Computed values

Formula & Case & Theory & Remark & Result \\
\hline
Si4O5N2 in the amorphous state & reaction Si-N + NH3 → Si-NH2 + H-N of one molecule with one Si-N bond, N bound to 3 Si is displaced from Si with 1 O and 3 N ligands, at a single representative 1.71 Å bond forming Si–N–Si angles of 113° and 119° & PBE0-D3(BJ) on r2SCAN+rVV10 geometries & a learned potential made the glass & theoretical gap of the cell at Γ (before the molecule comes) 6.73 eV; theoretical gap of the cell at Γ (with the molecule beside it, before it reacts) 6.51 eV \\
elementary step CH3OH* → CH2OH* + H* on F-covered Mo(110) with 7.1 preadsorbed F atoms per nm² & in-plane cell area 1.12 nm² & RPBE//rev-vdW-DF2 & not checked against measurements; the layer rearranges into a higher form than its reference, and a lower one may exist & reaction energy (each species adsorbed separately) 0.46 eV \\
bilayer of α-In2Se3-type In2S3 (fourfold side down) in AbBcA CbBaC stacking & stacking written from the bottom layer up, anion sites capitalized & r2SCAN+rVV10 & not checked against measurements; rough, as the gap is nearly or fully closed; a layer's own planes slip at some shifts, so it may keep its form only by symmetry & valence band maximum relative to the vacuum above (at 0.25 of the way from Γ to M) -7.409 eV; share of the valence band maximum on layer 1 from the bottom 0.00 %; share of the valence band maximum on layer 2 from the bottom 100 %; conduction band minimum relative to the vacuum above (at Γ) -7.298 eV; share of the conduction band minimum on layer 1 from the bottom 96 %; share of the conduction band minimum on layer 2 from the bottom 4 % \\
the aqueous cleavage of the Si-O bond of Si(OSiH3)2(NH2)-OSiH3 (a cluster model of silicon oxynitride) by F⁻ & 3 further explicit waters, etchant at 1 mol/L, associative path & ωB97M-V/SMD//B3LYP-D4 & this method missed its lab check & Gibbs energy of the reactant complex relative to the separated reactants (25 °C) 41.4 kJ/mol; Gibbs energy of the intermediate relative to the separated reactants (adduct, 25 °C) 25.3 kJ/mol; Gibbs energy of the second transition state relative to the separated reactants (Si-O breaks, 25 °C) 71.8 kJ/mol; Gibbs energy of the product complex relative to the separated reactants (25 °C) 7.6 kJ/mol \\